Simulation summary

ordered AlP0.5As0.5 in R3m, (11-20) face, 17.7 Å film by GGA-PBEsol => E_vac − E_VBM 5.47 eV
ordered AlP0.6As0.4 in Imm2, (010) face, 9.8 Å film by r²SCAN => E_vac − E_VBM 5.90 eV
CdHfCl6 in R3, ultrathin sheet, 3 layers by PBE+D3(BJ) (remark: doubtful: the reference from which the result counts may be unsound) => E_vac − E_VBM 7.97 eV
YAl3N4 in Cm, (010) face, 8.2 Å film by GGA-PBE => E_vac − E_VBM 4.31 eV
ScInO3 in R3c, (11-20) face, 10.8 Å film by HSEsol => E_vac − E_VBM 7.60 eV
zinc blende aluminum arsenide in F-43m, (110) face, 8.1 Å film by PBE+D3(BJ) => E_vac − E_VBM 5.34 eV [observed: AlAs (F-43m): ionisation energy = 6 eV]
β-silicon nitride, (0001) face, 5.8 Å film by PBE+D3 => E_vac − E_VBM 6.13 eV
ordered Hf0.5Zr0.5O2 in P2_1/c, (001) face, 10.7 Å film by GGA-PBE => E_vac − E_VBM 6.55 eV
MoSTe, ultrathin sheet by GGA-PBE (remark: doubtful) => E_vac − E_VBM 4.39 eV
InN in F-43m, (110) surface, 5.3 Å film by optB88-vdW => E_vac − E_VBM 5.26 eV
BaLaGaO4 in I4mm, (100) face, 9.9 Å film by PBE0@PBE => E_vac − E_VBM 5.93 eV
MgZn2Te3 in P3m1, (11-20) surface, 4.4 Å film by GGA-PBEsol => E_vac − E_VBM 5.58 eV
In3Al2GaSe6, sheet by HSE06@PBE (remark: doubtful) => E_vac − E_VBM 6.37 eV
ZrS2 (zirconium(IV) sulfide), ultrathin sheet, under -0.75% of biaxial strain in its plane by HSE06 => E_vac − E_VBM 6.91 eV
GaAl3As4 in R3m, (11-20) surface, 6.0 Å film by PBE+D3 => E_vac − E_VBM 5.13 eV
RbSbF6 (rubidium hexafluoroantimonate) in R-3, (11-20) face, 3.9 Å film by r2SCAN+D3(BJ)-ATM => E_vac − E_VBM 9.99 eV
ordered Sn0.5Ge0.5O2 in Cmmm, (010) face, 9.8 Å film by PW91 => E_vac − E_VBM 7.08 eV
NaPF6 (sodium hexafluorophosphate) in Fm-3m, (001) face, 3.9 Å film by PBE+D3(BJ) => E_vac − E_VBM 9.10 eV
Y2ScAlO6 in R-3, (11-20) surface, 8.2 Å film by LDA => E_vac − E_VBM 6.42 eV
Na2PtC2 in P-3m1, (11-20) surface, 9.1 Å film by SCAN => E_vac − E_VBM 3.54 eV
Sr2MgWO6 (strontium magnesium tungstate) in I4/m, (100) face, 11.1 Å film by r²SCAN => E_vac − E_VBM 5.58 eV
HfSnO4 in I4_1/amd, (110) face, 9.6 Å film by PBE0@PBE => E_vac − E_VBM 8.83 eV
Al2O3 (aluminium oxide), slab cut parallel to the (0001) plane, about 11 Å thick, with Sc for the outermost Al by GGA-PBE => E_vac − E_VBM 2.96 eV
rock salt barium sulphide in Fm-3m, (001) face, 16.1 Å film by r²SCAN => E_vac − E_VBM 4.38 eV [observed: BaS (cubic, Fm-3m): ionisation energy = 4.9 eV (298 K, photoelectric threshold)]
ordered Sn0.25Si0.25Ge0.5 in Fmm2, (010) face, 4.9 Å film, hydrogen-capped by PBE+D3 => E_vac − E_VBM 5.05 eV
gray tin (tin), (311) face, 11.8 Å film, hydrogen-capped by GGA-PBE => E_vac − E_VBM 4.78 eV
AlPN2 in C2/m, ultrathin sheet, 1 layer by PBE0@PBE => E_vac − E_VBM 6.89 eV
ordered CuCl0.5Br0.5 in Pmc2_1, (010) face, 13.2 Å film by GGA-PBE => E_vac − E_VBM 4.63 eV
Bi2O2Te (bismuth oxytelluride) in I4/mmm, (101) face, 3.8 Å film by PBEsol+D3(BJ) => E_vac − E_VBM 4.49 eV
AgCuGeSe3 in Cm, (010) surface, 6.2 Å film by GGA-PBE => E_vac − E_VBM 5.03 eV
Y2O3 in R-3c, (0001) surface, 10.1 Å film by GGA-PBEsol => E_vac − E_VBM 3.46 eV
GaAlSb2 in R3m, (11-20) surface, 4.4 Å film by GGA-PBE => E_vac − E_VBM 4.99 eV